Calculated properties

Crystal, System, Method, Remark, C_Q(¹⁷O) [MHz]
amorphous InGaZnO4 cooled from the melt at 270 K/ps, "O atom (bonded to 1 In and 2 Ga; 1.66 Å from the defect) at interstitial H (charge +1; as a hydroxyl; nearest metals Zn at 2.3 Å, Zn at 2.4 Å, Ga at 2.5 Å, Ga at 2.8 Å and In at 3.2 Å)", HSE06 on r²SCAN geometries, such values missed their lab check; a learned potential made the glass, 5.30